Computed values

- SrCu2O3 [Cmmm], (100) surface, 3.9 Å film: PBEsol (remark: doubtful: the gap is so narrow that the bands may be crossed or inverted) calculated lowest direct bandgap 0.114 eV
- Fe2Co3Ni3 [Pmmm]: r²SCAN+rVV10 density of states within about 0.4 eV of the Fermi energy 0.698 states/eV per atom, spin polarisation of the electronic states near the Fermi level -62.34 %, largest single-site spin moment (m_max) 3.037 μB
- (10-10) MoNbAs2 surface [P-3m1], thickness t = 8.6 Å: PBE E_vac − E_F 4.5 eV
- (10-10) wurtzite aluminum phosphide surface, thickness t = 13.4 Å: PBEsol E_surf 0.9 J m-2
- Ga6Te2SSe3, sheet: HSE06 (remark: doubtful: it includes the strain energy of another functional's geometry) mixing energy relative to isostructural Ga2TeSe and Ga2SSe sheets -9.946 meV/atom
- Ti5C2N3 [R-3m]: PBEsol E_form -1.6 eV/atom
- (010) Na2ZnHfO4 surface [C2/m], thickness t = 4.7 Å: SevenNet-l3i5 (machine-learned potential) E_surf 1.5 J m-2
- Ge2SnN4 [Cc]: PBE average volume per atom 13 Å³ per atom
- SnSi2 [C2/m]: PBE cell parameter a 13.63 Å, b lattice parameter 4.132 Å, cell parameter along the c axis 5.881 Å, density 3.872 g cm⁻³, mean nearest-neighbor separation 2.444 Å, angle between the a and c axes of the conventional cell 115.1 °
- α-PtO2 [P-3m1], sheet, 1 layer: r²SCAN+D3(BJ) calculated lowest direct bandgap 2.520 eV
- Hf3TiO8 [P-43m]: PBE calculated widest DOS gap near the Fermi level E_F 3.459 eV, calculated energy gap between occupied and unoccupied states 3.459 eV
- TaNbW2S8 [P1]: r²SCAN+rVV10 (remark: doubtful) density of states within about 0.4 eV of the Fermi energy 0.385 states/eV per atom
- FeCoNi, film, in (100) orientation,, t_film ≈ 12 Å, surface ∥ parent {0001}_hex, Mn replacing the outermost Co: LDA (remark: doubtful) mean nearest-neighbor separation 2.353 Å, vertical height h between the lowest and highest atoms 9.872 Å, substituent–host NN distance in the slab 2.302 Å
- rutile TiO2 [P42/mnm], (100) surface, 11.5 Å film: PBEsol electron affinity 5.5 eV; vs expt.: TiO2 (rutile, P42/mnm): electron affinity = 4 eV (single crystal, derived from Au barrier height, assuming effective mass 9 m0, Au Schottky barrier)
- (100) VNbO4 surface [I-4m2], thickness t = 3.9 Å: RPBE calculated bandgap energy 0.0 eV
- CaSeS [Cc], neutral S vacancy (V_S), periodic cell with 24 atoms: HSE06@PBE calculated widest DOS gap near the Fermi level E_F 1.635 eV, calculated energy gap between occupied and unoccupied states 1.635 eV
- antifluorite potassium hexachloroplatinate(IV): PBE cell parameter a 9.980 Å, density 3.247 g cm⁻³, mean nearest-neighbor separation 2.609 Å, minimum atomic pair distance r_min 2.345 Å; vs expt.: a = 9.75 Å (cubic), density = 3.5 g/cm³
- CoCu [P-6m2], (11-20) surface, 6.1 Å film: r2SCAN E_vac − E_F 4.5 eV
- Y4SeSTe4 [Imm2], neutral Y vacancy (V_Y) (next to 1 S and 2 Se), 30-atom host supercell, chemical potentials taken from the elemental phases: LDA E_f 4.4 eV
- SiSSe [P3m1], sheet, 5 layers: PBEsol+D3(BJ) (remark: doubtful) E_vac − E_F 5.9 eV
- (10-10) AlIn2Ga3As6 surface [P31m], thickness t = 6.1 Å: PBEsol+D3(BJ) (remark: doubtful: it includes the strain energy of another functional's geometry) E_surf 0.8 J m-2
- (100) cubic germanium telluride surface, thickness t = 18.0 Å: PBEsol mean nearest-neighbor separation 2.789 Å, distance between the top and bottom atomic planes of the slab 14.83 Å, minimum atomic pair distance r_min 2.747 Å
- beta-germanium nitride, C replacing N (C_N) (site 1 of 2), on 1 of 16 sublattice sites: HSE06@PBE (remark: doubtful) calculated widest DOS gap near the Fermi level E_F 2.041 eV
- YSc4N5 [C2/m]: PBE isotropic shear modulus μ (Hill approximation) 142.5 GPa, E_Hill 340.6 GPa